First-principles data

compound & symmetry & method & remark & energy of formation [eV/atom] \\
\hline
trigonal ScHf3C2S2 & P3m1, trigonal & DFT-HSE06 & - & -1.49 \\
rhombohedral Ti2CAs & R-3m, rhombohedral & DFT-PBEsol & - & -0.89 \\
hexagonal YZn3As3 & P6_3/mmc, hexagonal & SevenNet-0 (machine-learned potential) & - & -0.54 \\
Mg2La2Ag3AuAl2 & C2 & SevenNet-0 (machine-learned potential) & - & -0.38 \\
tetragonal LiZn2AlSe4 & I-4, tetragonal & OFR2 & - & -0.94 \\
trigonal Pb4Cu2SeTe5 & P3m1, trigonal & PET-OMat-S (machine-learned potential) & - & -0.20 \\
monoclinic Na2Li2Zn2SeS3 & Cm, monoclinic & DFT-HSE06 & - & -1.17 \\
rhombohedral TaInO2 & R-3m, rhombohedral & DFT (LDA) & - & -2.00 \\
tetragonal ScNb2Si & P4/mmm, tetragonal & RPA@r2SCAN & - & -0.25 \\
rhombohedral Li2SnGeBr6 & R3, rhombohedral & SCAN+rVV10 & doubtful: it includes the strain energy of another functional's geometry & -1.26 \\
trigonal ZrPtSe2Te2 & P3m1, trigonal & HSE06+D3(BJ) & - & -0.87 \\
AgInSnTe2Se2 & P1 & SCAN & doubtful: it includes the strain energy of another functional's geometry & -0.32 \\
MgHgSn2As4 & I-4 & DFT-PBEsol & - & -0.13 \\
ZrAgAl2 & P4/mmm & DFT-HSE06 & - & -0.41 \\
tetragonal Cu2InGaSe4 & I-4, tetragonal & DFT-PBEsol & - & -0.32 \\
BaCaSb & P4/nmm & WC & - & -0.94 \\